First-principles data

Crystal  Space group  Case  Functional  Remark  Mass-weighted atomic displacement between the relaxed -2 and -3 charge states [amu^½ Å]  Largest single-atom relaxation between charge states -2 and -3 [Å]
quartz (silicon dioxide)  P3221, No. 154  Mg–P complex (Mg_{Si}–P_{Si}), μ_tot(q = -2) = 1 μB, μ_tot(q = -3) = 0 μB  DFT (r2SCAN)  one charge is never the lowest (negative U); the pair isn't bound at some charges; an unsure charge correction  6.24  1.10